Calculated properties

Formula; Space group; Case; Theory; Remark; Result
IrFe4; I4/m, tetragonal; +2% uniaxial strain along [110]; DFT-PBEsol; without LO-TO splitting; highest phonon wavenumber at q = 0 (without LO–TO splitting) 299 1/cm
Al2GaMgSr; Imm2, orthorhombic; -; MS0; doubtful: it includes the strain energy of another functional's geometry; ΔE_f -0.32 eV per atom
Er2SbSe; R-3m, rhombohedral; -; mBEEF; -; average volume per atom 28.2 Å³ per atom
Sr3PCl3; Pm-3m, cubic; -; DFT-r2SCAN; -; "minimum optical phonon frequency ω_min at the Γ point (imaginary modes negative) 67.18 1/cm; κ_l,avg (300 K) 3.466 W/mK; Tr(κ_L)/3 at 300 K with zero isotopic mass variance 3.487 W/mK"
MgGe2O5; Cmcm; -; DFT-PBEsol; -; average volume per atom 10.7 Å³ per atom
GaPt5P; P4/mmm, tetragonal; -4.5% uniaxial strain along [110]; rev-vdW-DF2; -; "density of states N(E) averaged over approximately E_F ± 0.2 eV 0.222 states/eV per atom; strain energy per atom 35.80 meV atom⁻¹; σ_uniaxial (tensile > 0) -17.54 GPa"
Bi4Pd4Zr3; I-42m, tetragonal; -; PET-OMAD-S (machine-learned potential); -; ΔE_f -0.53 eV per atom
WGe; P213, cubic; -1.5% uniaxial strain along [111]; DFT-r2SCAN; without LO-TO splitting; highest phonon wavenumber at q = 0 (without LO–TO splitting) 304 1/cm